First-principles data

rev-vdW-DF2 predicts that MoBr₄* → MoBr₃* + Br* on Mo(110) precovered with 10.7 O/nm² (1.12 nm² cell) (remark: the layer has a lower arrangement that the search missed; the layer rearranges into a higher form than its reference, and a lower one may exist) has a r(Mo···Br) of the scissile bond in the transition structure of 2.77 Å, a TS imaginary mode frequency with a frozen slab (absolute value) of 26 cm⁻¹, a q_Bader(ads) at the TS of -0.40 e and a ZPE difference between transition state and initial state of -0.01 eV.